Simulation summary

## LuAlB4 (Cmmm), r2SCAN structure, axes c < a < b
r2SCAN results
ballistic conductance per area (across the (001) plane): 0.494 ×10¹⁵ S/m²
ballistic conductance per area (across the (100) plane): 0.268 ×10¹⁵ S/m²
ballistic conductance per area (across the (010) plane): 0.222 ×10¹⁵ S/m²
ballistic conductance per area (across the (110) plane): 0.267 ×10¹⁵ S/m²
ballistic conductance per area (across the (101) plane): 0.461 ×10¹⁵ S/m²
ballistic conductance per area (across the (011) plane): 0.470 ×10¹⁵ S/m²

## (110) face of bare molybdenum, ordered monolayer of the phosphonic acid C2H7O3P (R-PO(OH)2 → RPO3H* + ½ H2, R = ethyl), 4.09 molecules per nm², 2 per cell
BEEF-vdW on rev-vdW-DF2 geometries results
remark: this kind of calculation missed its lab check; such changes were mostly too negative
change in work function on coating: -2.42 eV